the complex of Ti(C2H5)Cl3 with Al(C2H5)2Cl formed when TiCl4 and Al(C2H5)3 exchange ligands in the gas phase (in the singlet electronic state) was studied in ωB97X-D3(BJ), where its entropy difference ΔS vs. free reactants (298 K, 1 bar) equals -164.3 J/(mol K), its length of the additional Cl-Al bond between the two reactants equals 2.28 angstrom, its order of the additional chlorine-aluminum bond between the two reacting species from Mayer analysis equals 0.61 and its Hirshfeld fragment charge (first reactant) equals -0.07 e.
Within ωB97X-D3(BJ), the product complex of the gas-phase ligand exchange Al(N(CH3)2)3 + Al(CH3)3 → Al(N(CH3)2)2(CH3) + Al(N(CH3)2)(CH3)2 (in the singlet electronic state) is found to have an entropy difference ΔS vs. free reactants (298 K, 1 bar) of -216.4 J/(mol K), a length of the additional N-Al bond between the two reactants of 1.96 angstrom, an order of the additional nitrogen-aluminum bond between the two reacting species from Mayer analysis of 0.61 and a Hirshfeld fragment charge (first reactant) of 0.19 e.
Within ωB97X-D3(BJ), the reactant complex of the gas-phase protolysis Al(CH3)2Cl + (CH3)2NNH2 → Al(CH3N(CH3)NH)(CH3)2 + HCl (singlet) is found to have an entropy difference ΔS vs. free reactants (298 K, 1 bar) of -191.1 J/(mol K) and a Hirshfeld fragment charge (first reactant) of -0.31 e.
the reactant complex of the gas-phase reaction HfCp2Cl2 + Si(OH)(NH2)3 → Hf(OSi(NH2)3)CpCl2 + CpH (singlet; second reactant: a molecular model of a silanol on nitride; surface modeled: silicon nitride) was studied in ωB97X-D3(BJ), where its entropy difference ΔS vs. free reactants (298 K, 1 bar) equals -210.3 J/(mol K), its length of the additional Hf-N bond between the two reactants equals 2.37 angstrom, its order of the additional hafnium-nitrogen bond between the two reacting species from Mayer analysis equals 0.51 and its Hirshfeld fragment charge (first reactant) equals -0.09 e.
Within ωB97X-D3(BJ), the reactant complex of the gas-phase abstraction IrH(CO)4 + OH → Ir(CO)4 + H2O (doublet) is found to have an entropy difference ΔS vs. free reactants (298 K, 1 bar) of -109.2 J/(mol K), a length of the additional Ir-O bond between the two reactants of 2.43 angstrom, an order of the additional iridium-oxygen bond between the two reacting species from Mayer analysis of 0.37, a length of the additional C-O bond between the two reactants of 2.33 angstrom, an order of the additional carbon-oxygen bond between the two reacting species from Mayer analysis of 0.14 and a Hirshfeld fragment charge (first reactant) of 0.29 e.
the reactant complex of the gas-phase abstraction Ru(PhEt)(chd) + CH3 → Ru(cyclo[CH2CHCHCHCHCH])(PhEt) + CH4 (doublet; PhEt: ethylbenzene, chd: 1,3-cyclohexadiene) was studied in ωB97X-D3(BJ), where its entropy difference ΔS vs. free reactants (298 K, 1 bar) equals -97.5 J/(mol K), its Hirshfeld fragment charge (first reactant) equals -0.01 e and its net spin population on the first reactant fragment equals 0.02.
Within ωB97X-D3(BJ), the reactant complex of the gas-phase abstraction Ni(tmeda)Cl2 + CH3 → Ni(tmeda)Cl + CH3Cl (doublet; tmeda: tetramethylethylenediamine) (remark: spin-contaminated) is found to have an entropy difference ΔS vs. free reactants (298 K, 1 bar) of -169.3 J/(mol K), a length of the additional Ni-C bond between the two reactants of 1.97 angstrom, an order of the additional nickel-carbon bond between the two reacting species from Mayer analysis of 0.87, a Hirshfeld fragment charge (first reactant) of 0.00 e and a net spin population on the first reactant fragment of 1.29.
the association complex formed by AlF3 and SiH2Cl2 in the gas phase before they exchange ligands to yield AlHF2 and SiHCl2F (in the singlet electronic state) was studied in ωB97X-D3(BJ), where its entropy difference ΔS vs. free reactants (298 K, 1 bar) equals -145.2 J/(mol K), its length of the additional Al-Cl bond between the two reactants equals 2.38 angstrom, its order of the additional aluminum-chlorine bond between the two reacting species from Mayer analysis equals 0.49 and its Hirshfeld fragment charge (first reactant) equals -0.26 e.
Within ωB97X-D3(BJ), the product complex of the gas-phase ligand exchange Al(CH3CH(CH3)O)(CH3)2 + SiH2Cl2 → Al(CH3)2Cl + SiH2ClOCH(CH3)2 (in the singlet electronic state) is found to have an entropy difference ΔS vs. free reactants (298 K, 1 bar) of -204.4 J/(mol K) and a Hirshfeld fragment charge (first reactant) of 0.07 e.
Within ωB97X-D3(BJ), the product complex of the gas-phase oxygen transfer MoO2Cl2 + CO → MoOCl2 + CO2 (in the singlet electronic state) (remark: spin-contaminated) is found to have an entropy difference ΔS vs. free reactants (298 K, 1 bar) of -109.8 J/(mol K), an oxygen–oxygen distance for the additional bond joining the two reactants of 2.32 angstrom, a Mayer bond index of the additional O–O bond between the reactant fragments of 0.21, a Hirshfeld fragment charge (first reactant) of -0.27 e and a magnitude of the net spin population on the first reactant's atoms of 0.00.
an intermediate of the gas-phase ligand exchange Ir(acac)(CO)2 + SiH2Cl2 → IrCl(CO)2 + SiH2ClOC(CH3)(CHC(CH3)(O)) (singlet, with both the old and the new bonds; acac: acetylacetonate) was studied in ωB97X-D3(BJ), where its entropy difference ΔS vs. free reactants (298 K, 1 bar) equals -158.0 J/(mol K) and its Hirshfeld fragment charge (first reactant) equals 0.11 e.
Within ωB97X-D3(BJ), the reactant complex of the gas-phase oxidative addition Rh(acac) + NH3 → RhH(acac)(NH2) (triplet; acac: acetylacetonate) (remark: a ground state's spin is unsure) is found to have an entropy difference ΔS vs. free reactants (298 K, 1 bar) of -135.2 J/(mol K).